Compound	Symmetry	Case	Method	Remark	Result
BaSrAg2Sb2	P-3m1	-	GW (G₀W₀@r²SCAN)	-	calculated band gap 0.54 eV
RhNiCu2Al4	Imma	-	GGA-PBEsol	-	density of states within about 0.4 eV of the Fermi level 0.304 states/eV per atom; shear modulus (Hill average) 72.07 GPa; Young's modulus (Hill average) 188.0 GPa; highest zone-centre vibration of the computed cell 380.9 cm⁻¹; energy relative to the Amm2 order 0.042 meV/atom; Poisson's ratio (Hill average) 0.304
NaLaTa2O6	Fm-3m	-	optB88-vdW	-	density of states within about 0.2 eV of the Fermi level 0.297 states/eV per atom
TiNb11	Cmmm	-1% uniaxial strain along [100]	r²SCAN	-	density of states within about 0.4 eV of the Fermi level 1.409 states/eV per atom
C6H5NO2	P-1	at 0.5 GPa	HSE06+D3	-	calculated band gap 4.43 eV
Ni5In2	Cccm	+3% biaxial strain in the (001) plane	TM	-	density of states within about 0.4 eV of the Fermi level 1.080 states/eV per atom
Al2In4SbPAs4	Cm	-	HSE	-	mean distance from the In site to its 4 nearest neighbours 2.652 Å
Fe2Pt3Ni2	R3m	-	PBEsol+DMFT	-	largest lasting moment of a d shell in the paramagnet 2.539 μB; largest instantaneous moment of a d shell 2.782 μB
Mo4Co3Cu3	P3m1	-	r²SCAN	-	density of states within about 0.2 eV of the Fermi level 0.708 states/eV per atom; spin polarisation near the Fermi level -8.00 %; largest spin moment on one atom 2.005 μB
Hg2MgZnSe4	Ama2	-	PET-MAD-S 1.6 (machine-learned potential)	-	volume 27.0 Å³/atom
Mg3Al2O6	R3m	-	HSE	-	elastic constant C13 99.23 GPa; elastic constant C33 298.2 GPa; elastic constant C44 58.36 GPa; Poisson's ratio (Hill average) 0.342; longitudinal speed of sound in a polycrystal 8.769 km/s; transverse speed of sound in a polycrystal 4.300 km/s
LiNbF6	R-3	-	SevenNet-l3i5 (machine-learned potential)	doubtful	bulk modulus 27 GPa
FePt3Ni8	P2/m	-	EAM (force field)	-	volume 11.5 Å³/atom
Sc4Te3Se	Cmmm	-1.2% uniaxial strain along [100]	r²SCAN	-	density of states within about 0.2 eV of the Fermi level 0.614 states/eV per atom; energy relative to the unstrained cell 0.718 meV/atom; uniaxial stress, positive in tension -0.834 GPa
In4AlP4Sb	Imm2	-3% biaxial strain in the (001) plane	GFN1-xTB (tight binding)	-	volume 25.9 Å³/atom
Cd5Se4Te	R3m	-	HSE	-	volume 30.2 Å³/atom